First-principles data

orthorhombic ZrSi<sub>2</sub> in #63, F hopping between interstitial positions, at the highest-energy saddle point for 3D diffusion, F coordinated by 2 Si and 2 Zr / DFT (r2SCAN) / shortest F-Si interatomic distance 1.79 Å / shortest F-Zr interatomic distance 2.18 Å / separation of the fluorine atom from the closest ideal F-neighboring silicon lattice site 1.45 Å / F jump distance 1.14 Å